r2SCAN+rVV10 run on bare (100) face of copper, reaction MoCl5 → MoCl4* + Cl* at a full inhibitor layer of butanethiol (bound by BuSH → C4H9S* + ½ H2; 5.9 per nm²), 1.01 nm² cell (remark: not checked against measurements; a product has no bond to the surface, and might desorb) finished: ΔE_rxn (separated reactants → adsorbed products) = -0.88 eV
transition-state theory on rev-vdW-DF2//r2SCAN+rVV10 run on a-HfO2 with an OH site density of 6.7 sites/nm², reaction O-H* + Y(MeCp)3 → O-Y(MeCp)2* + MeCpH (Y(MeCp)3 = tris(methylcyclopentadienyl)yttrium) at a full inhibitor layer of (dimethylamino)trimethylsilane (bound by SiMe3(NMe2) + H* → SiC3H9* + C2H7N; 2.5 per nm²), 1.19 nm² cell, gas at 10 Pa (remark: not checked against measurements; a surface atom is drawn up, over an unknown barrier; one patch of a glass that a learned potential made; with estimated vibrations) finished: Ea,des of the gaseous product at 250 °C (Arrhenius) = 0.57 eV, lg(k_des/s⁻¹) for gaseous product desorption, T = 250 °C = 11.6
transition-state theory on optB88-vdW//r2SCAN+rVV10 run on methylated amorphous SiO2 as a model for SiOCH, with 2.8 Si–CH3 nm⁻² and 1.4 OH nm⁻², bis(1-dimethylamino-2-propoxo)copper adsorbed on a full inhibitor layer of (dimethylamino)trimethylsilane (bound by SiMe3(NMe2) + H* → SiC3H9* + C2H7N; 0.7 per nm²), 1.45 nm² cell, gas at 10 Pa (remark: not checked against measurements; one patch of a glass that a learned potential made; the slab may have a lower form; with estimated vibrations) finished: log10 of the fractional coverage of physisorbed or chemisorbed intact molecules in equilibrium with the gas at 250 °C, not counting reactions = -4.4
optB88-vdW//r2SCAN+rVV10 run on bare (0001) face of cobalt, reaction MoO2Cl2 → MoO2Cl* + Cl* at a full inhibitor layer of butylphosphonic acid (bound by BuPO3H2 → PC4H10O3* + ½ H2; 5.4 per nm²), 1.47 nm² cell (remark: not checked against measurements; from a constrained structure, not a true saddle; the inhibitors move aside, over an unknown barrier; the top may be a constrained point on the way into the layer) finished: transition-state energy referenced to the reactants at infinite separation = 3.33 eV
rev-vdW-DF2//r2SCAN+rVV10 run on hydroxylated monoclinic ZrO2(-111), with 4.5 bridging OH per nm², carrying the product of O-H* + Mo(MeCp)(CO)2(NO) → O-Mo(CO)2(NO)* + MeCpH, reaction Mo(CO)2(NO)* + H2 → MoH(CO)2(NO)* + H* (with that H on an atom that held the fragment), 1.33 nm² cell (remark: not checked against measurements; the reference surface relaxed to a lower form) finished: barrier height measured from the adsorbed state = 0.56 eV, transition-state energy referenced to the reactants at infinite separation = 0.49 eV, ΔE_rxn (separated reactants → adsorbed products) = -0.71 eV
r2SCAN+rVV10 run on pristine TiN(100), reaction GaMe3 → GaMe2* + Me* (GaMe3 = trimethylgallium) at a full inhibitor layer of aniline (bound by aniline → C6H6N* + ½ H2; 4.5 per nm²), 1.78 nm² cell (remark: not checked against measurements; from a constrained structure, not a true saddle) finished: transition-state energy referenced to the reactants at infinite separation = 1.60 eV, barrier height measured from the adsorbed state = 2.10 eV, increase in TS energy caused by the inhibitor, relative to the uninhibited surface, each at its best site = 1.80 eV
optB88-vdW//r2SCAN+rVV10 run on W(110) + (2×1)-O(3-fold hollow) at θ = 1/2, MoO2Cl2 adsorbed, 1.13 nm² cell (remark: not checked against measurements; a bond of the adsorbed molecule is much longer than in the gas) finished: molecular E_ads, negative for exothermic adsorption = -2.03 eV
transition-state theory on optB88-vdW//r2SCAN+rVV10 run on amorphous Si3N4 with 4.3 NH2 and 4.3 NH per nm², HfCl4 adsorbed on a full inhibitor layer of pinacolborane (bound by HBpin + H* → BC6H12O2* + H2; 1.7 per nm²), 1.16 nm² cell (remark: not checked against measurements; one patch of a glass that a learned potential made; the slab has a lower form; with estimated vibrations) finished: Arrhenius activation energy of molecular desorption at 250 °C = 1.64 eV, log10 of the molecular desorption rate constant in s⁻¹ at 150 °C = -1.2, log10 of the molecular desorption rate constant in s⁻¹ at 250 °C = 2.5, log10 of the molecular desorption rate constant in s⁻¹ at 350 °C = 5.1
r2SCAN+rVV10 run on bare Rh(111), reaction [C4H9S]* + Ru(EtCp)2 → EtCp* + [C4H9S]Ru(EtCp) (Ru(EtCp)2 = bis(ethylcyclopentadienyl)ruthenium) at a full inhibitor layer of butanethiol (bound by BuSH → C4H9S* + ½ H2; 7.0 per nm²), less one molecule per cell,, 0.99 nm² cell (remark: not checked against measurements; an inhibitor lifts off the surface, over an unknown barrier; from a constrained structure, not a true saddle; r2SCAN+rVV10's magnetism here may be an artefact; the reference layer relaxed to a lower form) finished: transition-state energy referenced to the reactants at infinite separation = 6.37 eV, barrier height measured from the adsorbed state = 7.09 eV
r2SCAN+rVV10 run on bare (110) face of molybdenum, reaction MoF6 → MoF5* + F* at a full inhibitor layer of aniline (bound by aniline → C6H6N* + ½ H2; 2.6 per nm²), 1.54 nm² cell (remark: the inhibitors move aside, over an unknown barrier) finished: Bader charge on the reacting F atom in the transition state = -0.73 e
RPBE//r2SCAN+rVV10 run on disordered RuO2 layer on Ru(0001), with 3.8 OH per nm² (a model of ruthenium's native oxide), reaction Ru(acac)3 → C15H20O6Ru* + H* (by C-H scission; Ru(acac)3 = tris(acetylacetonato)ruthenium), 1.57 nm² cell (remark: r2SCAN+rVV10 missed its lab check on barriers; its electronic state is in doubt; one patch of a glass that a learned potential made) finished: barrier height measured from the adsorbed state = 0.69 eV, transition-state energy referenced to the reactants at infinite separation = 1.53 eV
transition-state theory on r2SCAN+rVV10 run on bare (0001) face of ruthenium, reaction Si(OH)(OtBu)3 → C12H27O4Si* + H* (by O-H scission; Si(OH)(OtBu)3 = tris(tert-butoxy)(hydroxy)silane) at a full inhibitor layer of (dimethylamino)trimethylsilane (bound by SiMe3(NMe2) → SiC5H14N* + ½ H2; 1.9 per nm²), less one molecule per cell,, 1.57 nm² cell, gas at 10 Pa (remark: not checked against measurements; an unconfirmed saddle; assumes that the H is carried off; with estimated vibrations) finished: log10(net TOF / s⁻¹) at 150 °C, without competing reactions = 4.2, log10(net TOF / s⁻¹) at 250 °C, without competing reactions = 4.2, log10(net TOF / s⁻¹) at 350 °C, without competing reactions = 4.1
r2SCAN+rVV10 run on clean (010) surface of orthorhombic NiSi (Pnma, b < a and b < c), reaction RuCp2 → C10H9Ru* + H* (by C-H scission; RuCp2 = bis(cyclopentadienyl)ruthenium), 1.13 nm² cell (remark: crowded by its periodic images; the slab has a lower form) finished: dTS(C–H) of the bond cleaved in the reaction = 1.71 Å, lower limit of the transition-state imaginary frequency = 820 cm^-1, ZPE correction to the transition-state energy, relative to the separated reactants = -0.19 eV
ωB97M-V//r2SCAN+rVV10 run on 4H-SiC(0001), with one H on each top Si atom, reaction Si-H* + Ru(PhEt)(Et-chd) → Si-Ru(Et-chd)(PhEt·H)* (Ru(PhEt)(Et-chd) = (1-ethyl-1,4-cyclohexadiene)(ethylbenzene)ruthenium), 0.98 nm² cell (remark: not checked against measurements; on the hexagonally stacked one of this polytype's two terraces) finished: ΔE_rxn (separated reactants → adsorbed products) = 1.81 eV
optB88-vdW//r2SCAN+rVV10 run on hydroxylated hexagonal La2O3(0001), with 10.0 OH per nm², reaction [C6H6N]* + MoO2Cl2 → Cl* + [C6H6N]MoO2Cl at a full inhibitor layer of aniline (bound by aniline + OH* → C6H6N* + H2O; 3.3 per nm²), less one molecule per cell,, 1.20 nm² cell (remark: not checked against measurements; from a constrained structure, not a true saddle; the products lie above the transition state; the slab has a lower form; the surface has many forms, and lower ones may exist) finished: transition-state energy referenced to the reactants at infinite separation = -1.36 eV
transition-state theory on r2SCAN+rVV10 run on Si(110) at 1 ML H coverage (one H on every top-layer Si), reaction Si-H* + HfCp(NMe2)3 → Si-Hf(C5H5)(NMe2)2* + HNMe2 (HfCp(NMe2)3 = (cyclopentadienyl)tris(dimethylamido)hafnium), 1.25 nm² cell, gas at 10 Pa (remark: this method missed its lab check on sticking probabilities; a higher saddle may lie on the way) finished: Arrhenius activation energy of the reaction from the adsorbed state at 250 °C = 0.66 eV, log₁₀ of the Arrhenius prefactor for the surface reaction starting from the adsorbed state, in s⁻¹, at 250 °C = 12.4, log10 of the first-order rate constant for reaction of the adsorbed species, in s⁻¹, at 250 °C = 6.1, base-10 logarithm of the reactive sticking coefficient, 250 °C = -8.2